Computed values

Within Boltzmann equation in r²SCAN, orthorhombic WY₂O₆ (P2₁2₁2₁) is found to have a relative coherence contribution to the lattice thermal conductivity at 300 K (BTE, r2SCAN) of 13.32 %, a max/min LTC anisotropy at 300 K (DFT-r2SCAN + BTE) of 1.02, a lattice thermal conductivity along the least conductive direction at 300 K (BTE, r2SCAN) of 3.31 W m⁻¹ K⁻¹, an average phonon linewidth-to-frequency ratio at 300 K from the Boltzmann transport equation with r2SCAN of 2.42 % and a direction-averaged lattice contribution to the thermal conductivity at 300 K from Boltzmann transport theory at the r2SCAN level of 3.35 W m⁻¹ K⁻¹. tetragonal Bi₂Sr₄Te (I4̄2d) was studied in HSE06, where its computed VBM–CBM gap equals 1.53 eV. Within HSE06, orthorhombic AuCuK₂S₄ (Amm2) is found to have a computed direct gap E_g^dir of 1.46 eV. Lu2AsTe (R-3m) was studied in G₀W₀@r²SCAN, where its G0W0 electron lifetime at 2 eV equals 6.8 fs, its inelastic mean free path (IMFP) of 2 eV electrons from G₀W₀ equals 3.1 nm, its inelastic mean free path (IMFP) of 5 eV electrons from G₀W₀ equals 0.8 nm, its τ_h at 2 eV (G₀W₀) equals 20.5 fs and its hole λ_inel (2 eV, G₀W₀) equals 10.6 nm. half-Heusler SnPdHf (F4̄3m) was studied in r²SCAN, where its formation energy from the elements equals -0.77 eV per atom. Within perturbation theory (r²SCAN), CuTaWSe4 (Pmn21) (temperature: 600, bands: hse06, carriers: holes, doping: 19) is found to have an electronic contribution to the dielectric constant as entered in AMSET of 13.2. CrF2 (P21/c) (temperature: 300) was studied in HSE06, where its four-phonon scattering fraction for heat-carrying phonons at 300 K (BTE, HSE06) equals 16.1 % and its phonon mean free path at 50% cumulative lattice thermal conductivity at 300 K (BTE, HSE06) equals 8.3 nm. NdZn2Si2 (I4/mmm) was studied in r²SCAN, where its volume equals 18.1 A^3/atom.